Calculated properties

We ran r2SCAN on Ca2Ni12Si7 [P-6] and found that its bandwidth of hyperbolic dispersion is 0.00 eV and its average imaginary part of the interband relative permittivity (800–2500 nm) is 47.